Simulation summary

crystal	symmetry	system	functional	remark	result
oxygen vacancy in amorphous mixed In–La oxide, metal ratio In:La = 5:1	-	E$_{F}$ − E$_{CBM}$ = 0, Δμ = 0 with respect to ½O$_{2}$	HISS	a learned potential made the glass; not checked against measurements; some of its traps are shallow in r2SCAN, and may ionise in a larger cell; at some sites another trap is over 1 eV lower	standard deviation over sites of the formation energy (charge 0) 0.86 eV
interstitial Ir in amorphous SiOCN containing 11% H	-	charge state 0, averaged over the lowest-energy site in each cell	r2SCAN meta-GGA	this method missed its lab check; the glass is a bond-switching model	distance from Ir to its nearest atom 1.85 Å
clean Mo(110)	-	N atom (in C10H24N3W; bonded to C and W, and to 2 Mo of the surface) of reacted W(NtBu)2(NMe2)2 (split into C10H24N3W (on Mo) and C2H6N (on Mo)), surface coverage 0.65 nm⁻²	PBEsol ΔSCF on r2SCAN+rVV10 geometries	not checked against measurements; other products may be lower	core-level N 1s binding-energy shift (relative to N bonded to C and W in gaseous W(NtBu)2(NMe2)2, after adding the adsorbate-free surface's work function) 0.36 eV
Cu2Al3	P-3m1	free-standing 1.16 nm diameter [2-1-10] nanowire, 30 atoms per repeat, as Al18Cu12	PBEsol on rescaled r2SCAN geometries	functionals differ widely on its moments	density of states at the Fermi level 0.439 states/(eV atom)
aqueous Si–N cleavage in a silicon nitride cluster model (ring SiF$_{2}$NH(SiH$_{2}$NH)$_{3}$, site SiF$_{2}$-NH, etchant HF)	-	3 additional explicit water molecules, 1 M etchant, associative mechanism	PBE0-D3(BJ)/SMD//B3LYP-D4	this method missed its lab check	Gibbs energy of the reactant complex relative to the separated reactants (25 °C) 23.0 kJ/mol; Gibbs energy of the first transition state relative to the separated reactants (Si-F forms and H transfer, 25 °C) 36.2 kJ/mol; Gibbs energy of the first intermediate relative to the separated reactants (adduct, 25 °C) 2.9 kJ/mol; Gibbs energy of the second transition state relative to the separated reactants (H transfer, 25 °C) 11.6 kJ/mol; Gibbs energy of the second intermediate relative to the separated reactants (adduct, 25 °C) -7.9 kJ/mol; Gibbs energy of the third transition state relative to the separated reactants (Si-O forms, 25 °C) 26.1 kJ/mol
In3AlAs4	P-43m	K on Al's site, an ordered alloy	DD-RSH-CAM	-	distance from the K atom to its nearest neighbour, As (charge +1) 3.11 Å; displacement of the K atom from the lattice site (charge +1) 1.19 Å; distance from the K atom to its nearest neighbour, As (charge 0) 2.99 Å; displacement of the K atom from the lattice site (charge 0) 1.05 Å; distance from the K atom to its nearest neighbour, As (charge -1) 2.90 Å; displacement of the K atom from the lattice site (charge -1) 0.93 Å
2×1-reconstructed Ge(001), otherwise H-terminated	-	reaction SiH2Cl2(g) → SiH2Cl* + Cl* (dissociative adsorption; SiH2Cl goes to the P atom and Cl to the Ge atom) at the two atoms of one dimer (bare Ge and bare P), in-plane supercell area 2.56 nm²	RPBE//r2SCAN+rVV10	r2SCAN+rVV10 missed its lab check on barriers	activation barrier (from the adsorbed state) 0.64 eV; transition-state energy (relative to the separated reactants) 0.90 eV; reverse barrier 0.38 eV; overall barrier (largest rise from any state to a later one) 0.90 eV
hafnium diboride	P6/mmm	Ta diffusing interstitially	optB86b-vdW on r2SCAN geometries	not checked against measurements; may not be converged with the cell's size; a lower path may be missing	solution energy at the highest saddle (against bulk Ta) 15.98 eV
pristine p(2×2)-reconstructed Ge(100) with buckled dimers	-	O atom (bonded to C; O-C 1.16 Å) of intact adsorbed dicobalt hexacarbonyl tert-butylacetylene, surface coverage 0.78 nm⁻²	PBEsol ΔSCF on r2SCAN+rVV10 geometries	its lab check passed, but had no case like this; partly dissociated, with a bond stretched by over 18%	core-level O 1s binding energy (from the vacuum level of the adsorbate-free surface, calibrated to one measured line) 537.02 eV
beta-Si$_{3}$N$_{4}$ (0001) (clean surface)	-	surface Si atom (bonded to 3 N, and to F of the adsorbate; 0.2 Å below the adsorbate-free surface's top heavy atom) beside reacted CF4 (split into CF2 (on N) and 2 × F (on Si)), surface coverage 0.67 nm⁻²	PBEsol ΔSCF on r2SCAN+rVV10 geometries	its lab check passed, but had no case like this; the surface is metastable, as it has a lower form; other products may be lower	core-level Si 2p3/2 binding energy (from the vacuum level of the adsorbate-free surface, calibrated to one measured line) 106.63 eV; core-level Si 2p3/2 binding-energy shift (relative to the substrate's own line) -0.10 eV
amorphous Ga-Zn-O with Ga:Zn = 1:2	-	Zn atom (bonded to 4 O; 2.42 Å from the defect) at interstitial H (charge +1; as a hydroxyl; nearest metals Zn at 2.3 Å, Zn at 2.4 Å, Ga at 2.5 Å, Zn at 2.5 Å and Zn at 2.5 Å)	LAK on r2SCAN geometries	such values missed their lab check; a learned potential made the glass	quadrupole coupling C_Q of ⁶⁷Zn -14.5 MHz
amorphous In-Ga-O with In:Ga = 1:5	-	O atom (bonded to 3 Ga; 2.61 Å from the defect) at interstitial H (charge -1; as H on metal; nearest metals Ga at 1.7 Å, Ga at 1.8 Å, Ga at 2.7 Å, Ga at 3.2 Å and Ga at 3.2 Å)	r2SCAN meta-GGA	such values missed their lab check; a learned potential made the glass; usually not the lowest form at this charge	quadrupole coupling C_Q of ¹⁷O 5.92 MHz; field-gradient asymmetry η 0.10
Hf–O bond cleavage in Hf(OH)$_{3}$-OHf(OH)$_{3}$ (a cluster model of HfO$_{2}$) by H$_{3}$PO$_{4}$ in aqueous solution	-	extra explicit waters: 6, etchant: 1 M, path: new group binds to the metal first	PBE0-D3(BJ)/SMD//B3LYP-D4	this method missed its lab check; no saddle was found, so a constrained structure stands in for it; includes the metal's uptake of water; the metal may hold too few waters; forms with a further bridge, which can be much lower, were left out	Gibbs energy of the second transition state relative to the separated reactants (Hf-O breaks, 25 °C) -94.6 kJ/mol
Br-covered 4H-SiC(11$\bar{2}$0) (bare starting surface, 3.7 Br nm⁻²)	-	removal of one surface atom as SiBr(g), 1.07 nm² slab cell	RPBE//r2SCAN+rVV10	not checked against measurements; an upper bound	removal energy (at the easiest site found, with any ligands taken from the surface) 3.68 eV
substitutional Pt at the Ni site 3.3 Å below the Ni/Si-terminated NiSi(010) surface	-	lattice constants ordered b < a < c	r2SCAN+rVV10 on rescaled rev-vdW-DF2 geometries	the same calculation in rev-vdW-DF2 missed its lab check on pure metals	substitution energy (Pt taken from solid Pt, Ni returned to ferromagnetic solid Ni) -0.28 eV; segregation energy (from the like site 5.0 Å deep, negative if this site is favored) -0.01 eV
single Bi adatom on diamond(111) passivated by one H per top-layer C atom	-	-	rev-vdW-DF2	the same calculation in r2SCAN+rVV10 missed its lab check on metal adatoms	adsorption energy from the free atom (negative if bound) -0.213 eV